First-principles data

| compound | space group | system | theory | result | expt. |
|---|---|---|---|---|---|
| Ga3Sb2P | Imm2 | (010) surface, 12.5 Å film | PET-OMat-S (machine-learned potential) | surface energy 0.4 J/m² | - |
| rhombohedral GeBiSbTe₄ | R3m | - | PBEsol | calculated smallest direct gap 0.329 eV | GeBiSbTe4 (trigonal, R-3m): band gap = 0.2 eV |